1. AlN (wurtzite, overall cation-site occupancy: Mg 12.5%, Hf 12.5%, dopants only in every other basal plane), no external stress, supercell composition Al36Mg6Hf6N48: DFT-LDA longitudinal sound speed along c at open circuit 8.34 km/s
2. hcp strontium: RPBE + Boltzmann transport with electron-phonon scattering (remark: the same calculation in r2SCAN missed its lab check on Hall coefficients for a constant mean free path; may not be converged) ordinary weak-field Hall coefficient at 295 K (negative if electron-like) (field along a) 4.71 ×10⁻¹⁰ m³/C, ordinary weak-field Hall coefficient at 295 K (negative if electron-like) (field along c) 9.67 ×10⁻¹⁰ m³/C, ordinary weak-field Hall coefficient at 295 K (negative if electron-like) (averaged over directions) 6.36 ×10⁻¹⁰ m³/C, phonon-limited Hall mobility at 295 K (from the means over directions) 51 cm²/(V s)
3. single Au atom on freestanding pristine monolayer 1T-HfSe2, at the lowest-energy site: r2SCAN+rVV10 (remark: the spin state depends on the k-mesh) Hirshfeld moment of Au 0.00 μB, net spin moment 1 μB
4. aqueous reaction Si(OH)3(CH=CH2) + HF → CH2(=CH2) + SiF(OH)3, 1 M undissociated species in pure water, implicit solvent only: DLPNO-CCSD(T)/CBS//B3LYP-D4 plus ωB97M-V/SMD solvation (remark: checked against only a few measurements; the continuum hydrates HF too weakly) Gibbs energy of reaction at 25 °C -138.5 kJ/mol
5. cyclo[CCHCHCHCH] adsorbed on Si-terminated tetragonal MoSi2(112): optB88-vdW//rev-vdW-DF2 (remark: the same calculation in rev-vdW-DF2 missed its lab check) formation energy (against CH4(g) and H2(g)) 5.40 eV
6. monoclinic zirconium oxide (P2_1/c), As(Zr) defect, charge 0, spin 1/2, about C1 symmetry, nucleus: As with 4 O at 1.78 to 2.15 Å, part of the defect and with the most spin: PBEsol on HSE06 geometries (remark: this charge is never the stable one; the isotropic part lacks core polarization; in a test radical the isotropic part was over 25% off the all-electron value) isotropic ⁷⁵As hyperfine coupling a 4140 MHz, axial ⁷⁵As hyperfine coupling b (A∥ = a + 2b) 72.3 MHz
7. an O vacancy holding one H in amorphous In-Ga oxide (In:Ga = 1:5), charge +1, with H bonded to Ga at 1.66 Å, Ga at 1.78 Å, and 2.60 Å from the nearest O: r2SCAN meta-GGA (remark: a learned potential made the glass; this method's wavenumbers just missed their lab check) highest harmonic wavenumber of H 1640 cm-1, Bader charge of H -0.48 e
8. SiO2(101) surface in the α-cristobalite phase with a silanol number of 4.9 OH/nm² (single silanols), etch step (*O)2HfF2 + H2O(g) → (*O)HfF2(OH) + *OH (H2O breaking the Hf-O back bond; once the site has reacted with 1 HF; Hf in place of the reacting Si atom; the site also has a dative bond to *OH), in-plane cell area of 1.63 nm²: rev-vdW-DF2//r2SCAN+rVV10 (remark: r2SCAN+rVV10 missed its lab check on barriers) activation barrier (from the adsorbed state) 0.92 eV, transition-state energy (relative to the separated reactants) 0.02 eV, reverse barrier (from an intermediate) 0.02 eV
9. amorphous InGaZnO4 with a surface OH density of 6.9 nm⁻², N atom (bonded to 2 C and Hf, and to Ga of the surface) of intact adsorbed Hf(NMe2)4, adsorbed at a surface density of 0.86 × 10¹⁴ per cm²: r2SCAN on r2SCAN+rVV10 geometries (remark: one small patch, and a learned potential made the glass; the surface is metastable, as it has a lower form) Bader charge of N (ground state) -1.28 e, Bader charge of N (with the core hole, counting its charge) -1.21 e, adsorbate's gain of Bader electrons with the core hole (which overstates the charge transfer) 0.23
10. TiN(100) (clean surface), reaction [C2H3O2]* + MoO2Cl2 → Cl* + [C2H3O2]MoO2Cl* at a full inhibitor layer of acetic acid (bound by AcOH → C2H3O2* + ½ H2; 5.6 per nm²), supercell area of 1.78 nm²: r2SCAN+rVV10 (remark: not checked against measurements; from a constrained structure, not a true saddle) transition-state energy (relative to the separated reactants) 0.15 eV
11. clean beta-phase Ga2O3(010) substrate after SF6 adsorption, molecular adsorbate, areal density 0.73 nm⁻²: RPBE-D3//r2SCAN+rVV10 (remark: not checked against measurements; the surface is metastable, as it has a lower form) adsorption energy (negative if bound) -0.17 eV
12. cubic boron nitride, As(B) defect, charge state +1, 1 unpaired electron, free-carrier scattering neglected, defect concentration 1 × 10²⁰ cm⁻³: HSE06 (partly with r2SCAN force constants) + T-matrix and Boltzmann transport (remark: the same calculation in r2SCAN missed its lab check on dopants that give free carriers; the defect's scattering is probably a little low; leaves out scattering by the defect's spin or reorientation; from a small supercell, whose images affect the defect strongly) mean phonon-defect scattering rate (3 THz) 0.89 ns⁻¹, mean phonon-defect scattering rate (4 THz) 3.6 ns⁻¹, mean phonon-defect scattering rate (6 THz) 54 ns⁻¹, mean phonon-defect scattering rate (8 THz) 610 ns⁻¹, mean phonon-defect scattering rate (12 THz) 120 ns⁻¹, mean phonon-defect scattering rate (16 THz) 120 ns⁻¹